| Formula | Symmetry | Method | Result | experiment |
|---|---|---|---|---|
| TlBiPd2O6 | Cccm | r²SCAN+rVV10 | density 9.10 g/cc; cohesive energy Ec 3.90 eV atom⁻¹ | - |
| tetragonal Mo3Ag3F22 | P4/m, No. 83 | r²SCAN+U | density 3.57 g/cc; formation energy with respect to competing phases 52 meV/atom; DOS at the Fermi level 0.15 per eV per atom | - |
| trigonal potassium pentavanadate | P31m, No. 157 | r²SCAN+U | density 3.02 g/cc; formation energy with respect to competing phases -12 meV/atom | - |
| CaAl2Se4 | I-4 | r²SCAN+rVV10 | density 3.76 g/cc; formation energy with respect to competing phases 50 meV/atom; cohesive energy Ec 4.28 eV atom⁻¹ | - |
| tetragonal HfBa2S4 | I4/mmm, No. 139 | r²SCAN+rVV10 | density 5.06 g/cc; cohesive energy Ec 5.61 eV atom⁻¹ | - |
| monoclinic trivanadium heptaoxide | P21/m, No. 11 | r²SCAN+U | density 3.05 g/cc; formation energy with respect to competing phases 48 meV/atom | V3O7 (C2/c): density 3.61 g/cm³ |
| V7Al3 | Cm | r2SCAN meta-GGA | density 5.07 g/cc; cohesive energy Ec 4.60 eV atom⁻¹; DOS at the Fermi level 0.535 per eV per atom | - |
| orthorhombic NH4TiOF3 | Pma2, No. 28 | r²SCAN+rVV10 | density 2.61 g/cc; formation energy with respect to competing phases 44 meV/atom; cohesive energy Ec 4.47 eV atom⁻¹ | - |
| monoclinic TiZnLi2O4 | P21, No. 4 | r2SCAN meta-GGA | density 3.53 g/cc; formation energy with respect to competing phases 33 meV/atom; cohesive energy Ec 5.11 eV atom⁻¹ | - |
| VTcCl6 | P-31m | r²SCAN+U+rVV10 | density 3.15 g/cc; formation energy with respect to competing phases -35 meV/atom | - |
| cubic aluminium orthovanadate | F-43m, No. 216 | DFT (PBE) | density 1.83 g/cc; formation energy with respect to competing phases -64 meV/atom; cohesive energy Ec 6.20 eV atom⁻¹ | - |
| rhombohedral lutetium sesquioxide | R-3c, No. 167 | DFT (PBE) | density 9.48 g/cc; formation energy with respect to competing phases 45 meV/atom; cohesive energy Ec 7.02 eV atom⁻¹ | Lu2O3 (cubic, Ia-3): density 9.41 g/cm³ (298 K) |
| orthorhombic Ni2TiMgH6 | Amm2, No. 38 | r2SCAN meta-GGA | density 4.51 g/cc; formation energy with respect to competing phases 33 meV/atom; cohesive energy Ec 3.22 eV atom⁻¹; DOS at the Fermi level 0.22 per eV per atom | - |
| CaNi2Si3 | I4/mmm | r2SCAN meta-GGA | density 4.37 g/cc; cohesive energy Ec 4.74 eV atom⁻¹; DOS at the Fermi level 0.43 per eV per atom | - |
| NaLiMg2H6 | Pmc21 | r2SCAN meta-GGA | density 1.38 g/cc; formation energy with respect to competing phases 24 meV/atom; cohesive energy Ec 2.31 eV atom⁻¹ | - |
| orthorhombic IrRhNb | Pnma, No. 62 | r2SCAN meta-GGA | density 14.18 g/cc; formation energy with respect to competing phases 33 meV/atom; cohesive energy Ec 6.91 eV atom⁻¹; DOS at the Fermi level 0.62 per eV per atom | - |
| NaOH | Fddd | DFT (PBE) | density 1.81 g/cc; formation energy with respect to competing phases 33 meV/atom; cohesive energy Ec 3.45 eV atom⁻¹ | NaOH (Cmcm): density 2.03 g/cm³, cohesive energy 999.75 kJ/mol, or 3.4539 eV per atom (298 K) |
| LiMn(CO3)2 | P2/c | r²SCAN+U | density 3.25 g/cc; formation energy with respect to competing phases 7 meV/atom | - |
| orthorhombic MoTl3Cl5 | Aem2, No. 39 | r²SCAN+U+rVV10 | density 5.64 g/cc | - |
| tetragonal Pb2HgPt2Y2 | P-4m2, No. 115 | r2SCAN meta-GGA | density 11.92 g/cc; formation energy with respect to competing phases 86 meV/atom; cohesive energy Ec 4.41 eV atom⁻¹; DOS at the Fermi level 0.46 per eV per atom | - |
| Ni3Pd4H2 | I-4m2 | r2SCAN meta-GGA | density 10.06 g/cc; cohesive energy Ec 3.89 eV atom⁻¹; DOS at the Fermi level 0.59 per eV per atom | - |
| triclinic Ni2Mg3Cu2O8 | P-1, No. 2 | r2SCAN meta-GGA | density 5.08 g/cc; cohesive energy Ec 4.74 eV atom⁻¹; DOS at the Fermi level 0.024 per eV per atom | - |
| CuSCN | P63mc | r2SCAN meta-GGA | density 2.98 g/cc; formation energy with respect to competing phases 286 meV/atom; cohesive energy Ec 4.68 eV atom⁻¹ | CuSCN (phase not stated): density 2843 kg/m³ (298 K) |
| BaAlGe | P-6m2 | r²SCAN+rVV10 | density 4.67 g/cc; cohesive energy Ec 3.93 eV atom⁻¹; DOS at the Fermi level 0.461 per eV per atom | - |